Simulation summary

compound	symmetry	system	theory	remark	result
carbon dangling bond back-bonded to three silicon atoms near the interface of SiO2 on the polar basal faces of 4H-SiC (model #4)	-	0.8 Å into the 4H-SiC from interface 2, the C face, (000-1), of 4H-SiC against SiO2, total charge 0, reaction: C• + H2 → C-H + H	r2SCAN + harmonic transition-state theory	one path at one site in one model; the products have a lower arrangement; only H's modes are counted; no tunnelling; the same calculation in HSE06 missed its lab check	kinetic isotope effect on the reverse rate, hydrogen over deuterium (at 125 °C) 2.2; kinetic isotope effect on the reverse rate, hydrogen over deuterium (at 400 °C) 1.8
H_i in a-In2O3	-	mean over sites	HSE06 (relaxed in HSE06)	a learned potential made the glass; probably too shallow; leaves out levels buried in the valence band, so may be too shallow	filled Kohn-Sham level of H relative to the conduction band minimum (charge -1) -1.61 eV
gaseous WHCl⁻	-	sextet, anion of: chlorohydridotungsten	PBE0-D3(BJ)//ωB97X-D3(BJ)	-	electronic energy of the quartet relative to the sextet 0.52 eV
adsorbate-free Rh(111)	-	surface Rh atom (bonded to 9 Rh, and to Cl and Al of the adsorbate; 0.1 Å above the adsorbate-free surface's top heavy atom) beside reacted AlMe2Cl (split into CH3AlCl (on Rh) and CH3 (on Rh)), coverage 1.01 per nm²	r2SCAN on r2SCAN+rVV10 geometries	other products may be lower	Bader charge of Rh (ground state) 0.04 e; Bader charge of Rh (with the core hole, counting its charge) -0.07 e
reconstructed fluorinated (010) surface of β-Ga2O3, with F in terminal and bridging sites, following adsorption of 4.4 HF per nm²	-	1.37 nm² cell	r2SCAN+rVV10	a rebuilt layer, which a real surface needn't reach	number of broken back bonds in the cell 12
zincblende InP	F-43m, No. 216	vanadium atom occupying an In lattice site, neutral, 2 unpaired electrons	r2SCAN + T-matrix	not checked against measurements; leaves out scattering by the defect's spin or reorientation	resonant phonon-scattering frequency 3.0 THz
amorphous Si4O5N2	-	one HF molecule, at one cell's bottleneck, in a ring of 6 Si, 3 N and 3 O atoms, centred 2.16 Å from the nearest atom of the undisturbed glass, closest contact H to N 1.48 Å	r2SCAN on r2SCAN+rVV10 geometries	not checked against measurements; a learned potential made the glass; for the intact gas, which may also react with the glass	barrier to permeation (highest point of the easiest path through the glass, relative to the free gas) 0.77 eV; barrier to diffusion (highest point of the easiest path through the glass, relative to the lowest site) 1.27 eV
isolated neutral P–Fe diatomic system	-	lowest electronic state found, head-on collision, by centre-of-mass energy	scalar-relativistic PBE0	not checked against measurements	distance of closest approach (at 1 eV) 1.619 Å; distance of closest approach (at 3 eV) 1.526 Å; distance of closest approach (at 10 eV) 1.349 Å; distance of closest approach (at 30 eV) 1.134 Å; distance of closest approach (at 100 eV) 0.885 Å; distance of closest approach (at 300 eV) 0.681 Å
monoclinic ZrO2(001) with a bridging hydroxyl coverage of 7.5 OH/nm²	-	reaction O-Hf(NEtMe)3* + H2O → O-Hf(NEtMe)2(OH)* + HNEtMe (co-reactant's ligand exchange; following O-H* + Hf(NEtMe)4 → O-Hf(NEtMe)3* + HNEtMe; the grafted Hf is bonded to two O and one OH of the surface), 1.07 nm² cell	transition-state theory on rev-vdW-DF2//r2SCAN+rVV10	r2SCAN+rVV10 missed its lab check on barriers; a higher saddle may lie on the way; the barrier may be largely the molecule's release from another site	log10 of the rate of crossing the barrier in s⁻¹ (from the gas at 1 Torr, per free site, 100 °C) 2.0; log10 of the rate of crossing the barrier in s⁻¹ (from the gas at 1 Torr, per free site, 200 °C) 1.9; log10 of the rate of crossing the barrier in s⁻¹ (from the gas at 1 Torr, per free site, 300 °C) 1.9; log10 of the rate of crossing the barrier in s⁻¹ (from the gas at 1 Torr, per free site, 400 °C) 1.9; log10 of the rate constant of crossing the barrier in s⁻¹ (from the adsorbed state, 100 °C) 2.7; log10 of the rate constant of crossing the barrier in s⁻¹ (from the adsorbed state, 200 °C) 4.7
porous methylated silica glass (SiCOH) containing two CH3 groups per three Si (modeled by Si27C18O45H54)	-	one Xe atom, at one cell's lowest site, centred 2.95 Å from the nearest atom of the undisturbed glass, closest contact Xe to H 3.23 Å	r2SCAN on r2SCAN+rVV10 geometries	not checked against measurements; the glass is a bond-switching model	solution energy (from the free gas, negative if bound) -0.06 eV
Ge(100)-(2×1), with one Br on each dimer atom	-	etch step (*Ge)GeBr3 → *GeBr + GeBr2(g) (GeBr2 leaving; once the site has reacted with 2 Br2), 1.28 nm² cell	transition-state theory on RPBE//r2SCAN+rVV10	r2SCAN+rVV10 missed its lab check on barriers; includes the strain of a crowded layer	log10 of the rate constant of crossing the barrier in s⁻¹ (25 °C) 9.9; log10 of the rate constant of crossing the barrier in s⁻¹ (250 °C) 11.1; log10 of the rate constant of crossing the barrier in s⁻¹ (600 °C) 11.8
RuAl	Pm-3m, No. 221	randomly distributed substitutional Cu on Ru sites, 2.8 per 100 lattice sites, or 6% of the Ru sites	PBEsol	-	density 7.93 g/cm³; volume change from the perfect crystal with as many sites (uncertain by 0.5 points or more) 0.0 %